Q: What does DFT-PBEsol give for monoclinic NiRuGeSi (001) [P21] (14.1 Å thick film)?
A: The mean nearest-neighbour distance is 2.369 Å, the height difference between the highest and lowest nuclei in the film is 13.22 Å and the shortest interatomic distance d_min is 2.273 Å.